Within r2SCAN, Sc<sub>5</sub>SeS<sub>4</sub> (R-3m) is found to have a shear modulus of 54.7 GPa, a Young's modulus of 139 GPa, a Poisson ratio of 0.27, a density of 3.94 g/cm³, a hydrostatic bulk modulus of 102 GPa and a universal anisotropy index of 1.5. Within r2SCAN, MnPt<sub>15</sub>Zn<sub>4</sub> (P4/mmm) is found to have a net magnetic moment of 0.21 μB/atom. Within r2SCAN, sodium cyanate (R3m) is found to have a mean electron effective mass of 0.64 m_e. Within r²SCAN+rVV10, TlAgPuBr<sub>6</sub> (P-31c) is found to have a net magnetic moment of 0.44 μB/atom. Within r2SCAN, YRhSi (P4/nmm) is found to have a mean Bader basin volume (Y) of 17.1 Å³, a mean Bader basin volume (Rh) of 18.3 Å³ and a mean Bader basin volume (Si) of 21.0 Å³. Within r²SCAN+rVV10, Tl2PbMgBr6 (P21/c) is found to have a formation energy of -1.19 eV/atom. ZrRhSi (Pnma) was studied in r2SCAN, where its shear modulus equals 103 GPa, its Young's modulus equals 263 GPa, its Poisson ratio equals 0.27, its density equals 7.69 g/cm³, its hydrostatic bulk modulus equals 191 GPa and its universal anisotropy index equals 0.18. MgCrAu14 (P4/mmm) was studied in r2SCAN, where its formation energy equals -0.12 eV/atom. CrFeNi<sub>6</sub> (P4/mmm) was studied in r2SCAN, where its shear modulus equals 99.8 GPa, its Young's modulus equals 256 GPa, its Poisson ratio equals 0.28, its density equals 8.70 g/cm³, its hydrostatic bulk modulus equals 195 GPa and its universal anisotropy index equals 1.3. Within r²SCAN+rVV10, C<sub>13</sub>H<sub>16</sub>N<sub>4</sub>O<sub>7</sub> (P-1) is found to have a volume of 8.9 Å³/atom. Within r2SCAN, Ni<sub>3</sub>Ga<sub>2</sub>Al (P-3m1) is found to have a mean Bader charge (Ni) of -0.79 e, a mean Bader charge (Ga) of 0.26 e and a mean Bader charge (Al) of 1.87 e. Within r2SCAN, Co8NiSi4B2 (I-42m) is found to have a net magnetic moment of 0.45 μB/atom. Within r²SCAN+U, Nd<sub>2</sub>Mo<sub>2</sub>O<sub>7</sub> (I4<sub>1</sub>/a) is found to have a bulk modulus of 191 GPa. Sr<sub>2</sub>CrMoO<sub>6</sub> (C2/m) was studied in r²SCAN+U, where its Neel temperature equals 242 K, its mean field temperature equals 337 K, its Curie Weiss temperature equals -282 K, its magnon bandwidth equals 131 meV, its fastest magnon speed equals 29 km/s and its slowest magnon speed equals 20 km/s. Within r²SCAN+rVV10, C<sub>11</sub>H<sub>23</sub>N<sub>3</sub>OS<sub>2</sub> (P-1) is found to have an electron mass (at 8° from [11−1]) of 2.9 m_e, an electron mass (at 21° from [1−11]) of 9.2 m_e and an electron mass (at 16° from [011]) of 27 m_e. K<sub>2</sub>MnSnF<sub>6</sub> (R-3) was studied in r²SCAN+U, where its mean electron effective mass equals 1.30 m_e.